DFT results

Compound & Symmetry & Case & Theory & Remark & Result & expt. \\
\hline
calcium niobium oxide (CaNb₃O₆) & Immm, no. 71 & - & r2SCAN+rVV10 & - & calculated band gap 0.14 eV & - \\
(202̄1)-oriented scandium monotelluride surface & P6₃/mmc, no. 194 & - & DFT (r2SCAN) & - & surface energy σ 0.63 J/m^2 & - \\
tantalum tungsten boride (TaWB) & P4/mbm, no. 127 & - & r2SCAN, from the optical spectrum & - & free-carrier plasma frequency ωp 4.16 eV & - \\
bismuth gallium selenide (Bi₃GaSe₆) & R3m, no. 160 & - & hybrid DFT (HSE06) & - & calculated band gap 0.64 eV & - \\
(213)-oriented Bi₄O₄Se₃ surface & Amm2, no. 38 & - & DFT (r2SCAN) & - & surface energy σ 0.39 J/m^2 & - \\
Li2Mg3Si2 & R3m & - & Boltzmann equation in the hybrid HSE06 & - & relative weight of the Wigner coherence term in κ_lat at room temperature (BTE with the HSE06 hybrid functional) 14.17 %; κL,max/κL,min at room temperature (HSE06, BTE) 1.09; lattice thermal conductivity along the least conductive direction at room temperature (BTE, HSE06) 3.12 W/mK; average phonon linewidth-to-frequency ratio at room temperature from the Boltzmann transport equation with HSE06 3.31 %; average lattice thermal conductivity at room temperature (HSE06) 3.2 W/mK & - \\
In₃CuSb₂Te₂ & P4̄m2, no. 115 & - & TASK & - & calculated smallest vertical gap minus fundamental gap at the TASK level 0.00 eV & - \\
LaScGe2O7 & P21/c & - & DFT (r2SCAN) & - & bulk elastic modulus 106 GPa & - \\
neodymium magnesium oxide (Nd₂MgO₄) & Pnma, no. 62 & - & hybrid DFT (HSE06) & 4f levels left out & calculated band gap 4.35 eV & - \\
zirconium tin selenide (ZrSnSe₄) & Imm2, no. 44 & - & Boltzmann equation in r2SCAN+rVV10 & - & ratio of coherence conductivity κc to total lattice thermal conductivity κL at room temperature (BTE with the r2SCAN functional) 3.16 %; max/min LTC anisotropy at room temperature (DFT-r2SCAN + BTE) 6.06; worst-direction phonon thermal conductivity kph at room temperature (Boltzmann transport, r2SCAN) 0.86 W/mK; mean fractional phonon linewidth at room temperature from r²SCAN Boltzmann transport calculations 3.20 %; average κ_lat (r2SCAN+vdW, 300 K) 3.1 W/mK & - \\
GaZnAsS & R3m, no. 160 & - & DFT (r2SCAN) & - & cell volume per atom 21.3 Å^3/atom & - \\
wurtzite indium arsenide & P6₃mc, no. 186 & - & r2SCAN+rVV10 & - & heat of formation -0.35 eV per atom & InAs (F-43m): formation enthalpy -57.74 kJ/mol (298 K) \\
AlAgTeS & Cc, no. 9 & - & hybrid DFT (HSE06) & - & calculated min. direct gap 2.40 eV; ρ 4.75 g/cm³; signed distance to the hull of all other phases (positive above) 41 meV/atom & - \\
brizziite (sodium antimonate) & - & - & DD-RSH-CAM with spin-orbit coupling & - & calculated Eg^dir − Eg (DD-RSH-CAM) 0.11 eV & - \\
(210)-oriented half-Heusler FeTiSb surface & - & - & r2SCAN+rVV10 & - & surface energy σ 1.87 J/m^2 & - \\
Nb-Bi compound Nb₅Bi & Cmmm, no. 65 & - & r2SCAN, from the optical spectrum & - & free-carrier plasma frequency ωp 3.65 eV & - \\
calcium lanthanum silver fluoride (Ca₂LaAgF₈) & I4/mmm, no. 139 & - & r2SCAN+rVV10 & - & net magnetization 0.00 μB per atom & - \\
lead hafnium zirconium oxide (Pb₂HfZrO₆) & Cm, no. 8 & - & G0W0 with spin-orbit coupling & - & calculated band gap 3.77 eV & - \\
neodymium ruthenium boride (NdRu₃B₂) & P6/mmm, no. 191 & temperature: 300 & PET-OMat, anharmonic (SCPH), static frequency at 300 K, on a structure that the potential relaxed and DFT didn't & - & static-limit frequency of the softest q = 0 optical phonon at room temperature from SCPH with a machine-learned force field 67 cm-1 & - \\
In₃AsSe₃ & Cm, no. 8 & - & perturbation theory (r2SCAN) & - & electronic relative permittivity εel provided to AMSET 8.0 & - \\
GaCuTeS & I2₁2₁2₁, no. 24 & - & r2SCAN+rVV10 & - & ρ 5.42 g/cm³; signed distance to the hull of all other phases (positive above) 64 meV/atom; cohesive energy Ec 3.64 eV per atom & - \\
SrCu₂Se₂O₆Cl₂ & P2₁, no. 4 & - & r2SCAN+U & - & maximum local magnetic moment 0.70 μB; saturation magnetisation μ_0M_s 0.00 T; energy of the lowest non-ferromagnetic order relative to the ferromagnetic state -7 meV per magnetic atom & - \\
Ga₈O₁₈B₄ & Cm, no. 8 & - & DFT (r2SCAN) & - & r2SCAN phonon thermal conductivity in the a direction at room temperature from Boltzmann transport theory 4.75 W/mK; phonon thermal conductivity along b at room temperature from r²SCAN Boltzmann transport calculations 7.35 W/mK; r2SCAN BTE lattice thermal conductivity along c at room temperature 4.39 W/mK; phonon mean free path at 50% cumulative lattice thermal conductivity at room temperature (BTE, r2SCAN) 53.1 nm; isotope-pure κph at room temperature, averaged over directions (BTE, r2SCAN) 5.40 W/mK; four-phonon scattering fraction for heat-carrying modes at room temperature from the Boltzmann transport equation with r2SCAN 7.0 % & - \\
Zn₃Mg₂SeS₄ & I4̄m2, no. 119 & - & derived from HSE06 and from r2SCAN's bands fitted to HSE06's (with spin-orbit coupling) & - & calculated energy gap including spin-orbit interaction 3.47 eV & - \\
Sr2GdRuO6 & P21/c & - & DFT (r2SCAN) & - & maximum local magnetic moment 6.82 μB; saturation magnetisation μ_0M_s 0.00 T; energy of the lowest non-ferromagnetic order relative to the ferromagnetic state -36 meV per magnetic atom & - \\
Zn5SeS4 & I-4 & - & r2SCANh & - & calculated min. direct gap 3.16 eV; calculated energy gap including spin-orbit interaction 3.12 eV; ρ 4.40 g/cm³; signed distance to the hull of all other phases (positive above) 5 meV/atom & - \\
TiMoN2 & P63/mmc & temperature: 300, mass of: N, mass: 48.0 & Boltzmann equation in r2SCAN, with N's mass set to 48 & without scattering by electrons; metallic, and in good metals electrons carry most of the heat; the lattice part leaves out scattering by electrons, so may be too high & κL along b at room temperature (r2SCAN, phonon BTE, modified mass for one element) 61.34 W/mK; κL along c at room temperature (r2SCAN BTE, mass of one atomic species changed) 28.69 W/mK & - \\
(011̄2)-oriented Sc₈C₃OS₄ surface & R3̄m, no. 166 & - & DFT (r2SCAN) & - & surface energy σ 0.95 J/m^2 & - \\
rocksalt hafnium nitride & - & - & the Boltzmann equation for a metal (on r2SCAN's electron-phonon coupling, with PBEsol's spin-orbit correction) & - & r2SCAN electron mean free path at room temperature, including any spin-orbit correction 4.3 nm; resistivity due to phonon scattering at room temperature, calculated with the r2SCAN functional and any correction for spin-orbit interaction 16.33 μΩ cm; ρ(300 K) for 8 nm × 8 nm wire (r2SCAN, SOC-corrected where applicable) 22.7 μΩ cm; Drude relaxation time at room temperature (r2SCAN, with any spin-orbit correction) 3.6 fs; r2SCAN electrical resistivity anisotropy ratio (max/min, including any SOC correction) 1.00; ρph(300 K) along the best-conducting direction (r2SCAN, SOC-corrected where applicable) 16.33 μΩ cm & - \\
tristrontium aluminate & I4/mmm, no. 139 & - & ensemble Monte Carlo (on r2SCAN's valleys corrected by HSE06) & still rising where the simulation ends & electron vd,max 1.33 10⁷ cm/s & - \\
Zr-Fe-Ga compound Zr₆FeGa₂ & P6̄2m, no. 189 & double counting: fixed, kelvin: 600 & r2SCAN+DMFT at 600 K with a fixed double counting & - & magnetic-ion share of the DMFT DOS at the gap edge where that share is smaller (0 if gapless or if a wide band sets the gap) 0.00 % & - \\
HgGa4Sb4Te & R3m & - & TASK & - & calculated smallest vertical gap minus fundamental gap at the TASK level 0.00 eV & - \\